First-principles data

| formula | symmetry | case | theory | remark | result | expt. |
|---|---|---|---|---|---|---|
| Sc5SnTe5(100) surface | C2/m | 18.4 Å thick | DFT-PBEsol | - | density of states within about 0.2 eV of the Fermi level 0.362 states/eV per atom | - |
| Ag2CdGeSTe3 | P1 | - | PET-OMat-S (machine-learned potential) | - | volume 30.6 Å³ per atom | - |
| In2Rb2S3Se | Pm | - | DFT (r2SCAN) | - | formation energy -1.07 eV per atom | - |
| TaW4Mo | P21/m | Ti substituting for Ta, 1 in 4 | DFT (r2SCAN) | - | substitution energy -0.04 eV | - |
| C2InSnY4 | P-6m2 | neutral Y_In defect, cell size N_atoms = 32 | DFT (r2SCAN) | - | mean outward shift of the defect site's first shell of neighbours 0.053 Å; largest shift of a host atom 0.141 Å | - |
| BaMg3(110) surface | Fm-3m | 11.0 Å thick | hybrid DFT (HSE06) | - | density of states within about 0.2 eV of the Fermi level 0.663 states/eV per atom | - |
| AlBiCa2O6 | P2_1/c | - | DFT (LDA) | doubtful: it includes the strain energy of another functional's geometry | formation energy -2.51 eV per atom | - |
| Cd3HgSe2Te2 | Amm2 | Sb_Te defect, on 1 of 8 sublattice sites | r2SCAN+SOC | doubtful: it includes the strain energy of another functional's geometry | substitution energy 1.51 eV | - |
| HfNb2Si2W | Fmm2 | - | DFT-PBEsol | - | bulk modulus 206 GPa | - |
| CaGa2N4Si | I-42m | - | hybrid DFT (HSE06) | - | calculated band gap 3.13 eV | - |
| La3NiSn(10-10) surface | P6_3/mmc | 19.2 Å thick | HISS | doubtful: it includes the strain energy of another functional's geometry | surface energy 0.62 J/m² | - |
| Sb2Se2Te | R-3m | substitutional vanadium impurity at the antimony site, on 1 of 14 sublattice sites | hybrid DFT (HSE06) | doubtful: it includes the strain energy of another functional's geometry | substitution energy -1.74 eV | - |
| Co5Ga | C2/m | - | DFT (r2SCAN) | - | volume 11.3 Å³ per atom | - |
| CaI4Li2(110) surface | C2/m | 4.3 Å thick | hybrid DFT (HSE06) | - | calculated smallest direct gap 4.800 eV | - |
| AgCu2PSe4(100) surface | I-42m | 8.6 Å thick | DFT (r2SCAN) | - | mean distance to the nearest neighbour 2.295 Å; distance between the film's outermost nuclei 8.572 Å; shortest distance between two atoms 2.173 Å | - |
| Si2CGe | C2/m | (010) surface, 5.3 Å film | DFT (r2SCAN) | - | density of states within about 0.2 eV of the Fermi level 0.273 states/eV per atom | - |
| Fe5Ir(100) surface | Cmmm | 8.1 Å thick | hybrid DFT (HSE06) | - | density of states within about 0.2 eV of the Fermi level 0.348 states/eV per atom; spin polarisation near the Fermi level -44.53 %; largest spin moment on one atom 3.261 μB | - |
| IrSn2(311) surface | Fm-3m | 7.7 Å thick | HSEsol | - | calculated band gap 0.00 eV | bulk IrSn2 (Fm-3m): band gap 0 eV (a metal, no gap) |
| MnCoNi2 | I4/mmm | (100) surface, 3.5 Å film | DFT (r2SCAN) | - | density of states within about 0.2 eV of the Fermi level 0.790 states/eV per atom; spin polarisation near the Fermi level -57.49 %; largest spin moment on one atom 4.057 μB | - |
| Hg3STe2(100) surface | Imm2 | 4.5 Å thick | DFT (r2SCAN) | - | surface energy 0.12 J/m² | - |
| vanadium monoxide(001) surface | P4/nmm | 17.9 Å thick | DFT-PBEsol | - | density of states within about 0.2 eV of the Fermi level 0.783 states/eV per atom | - |
| Ag8Cu | P-31m | neutral V_Ag defect (next to 9 Ag and 3 Cu), Cu-rich environment, 27 atoms per supercell | DFT-PBEsol | doubtful | formation energy 0.97 eV | - |
| F6HfV | Fm-3m | Nb_V defect, on 1 of 4 sublattice sites | r2SCAN+rVV10 | doubtful: a missing or small moment may come from starting with too little spin, or none | net spin moment of the cell 6 μB | - |
| B3N2Zr6 | C2/m | - | AM05 | - | calculated band gap 0.00 eV | - |
| HgMg2Te4Zn(11-20) surface | P3m1 | 4.5 Å thick | DFT-PBEsol | - | electron affinity 3.31 eV | - |
| AuKTe | P6_3/mmc | - | hybrid DFT (HSE06) | - | calculated gap between filled and empty levels 0.055 eV | - |
| As2Sn2Sr | R-3m | - | r2SCAN+SOC | doubtful: it includes the strain energy of another functional's geometry | formation energy -0.64 eV per atom | - |
| Rh2Ta(010) surface | Cmmm | 17.9 Å thick | DFT-PBEsol | - | work function 4.84 eV | - |
| CsH2KPd | I4mm | neutral V_H defect (5-fold site), 25-atom host supercell, chemical potentials taken from the elemental phases | DFT (LDA) | doubtful: it includes the strain energy of another functional's geometry | formation energy 1.70 eV | - |
| Ag6Sn2Zn | Immm | - | DFT (r2SCAN) | - | density of states within about 0.4 eV of the Fermi level 0.318 states/eV per atom | - |
| Ru2V5(001) surface | C2/m | 13.1 Å thick | hybrid DFT (HSE06) | - | density of states within about 0.2 eV of the Fermi level 0.539 states/eV per atom | - |
| In4GaP4Sb | Imm2 | (100) surface, 6.3 Å film | hybrid DFT (HSE06) | - | calculated smallest direct gap 0.886 eV | - |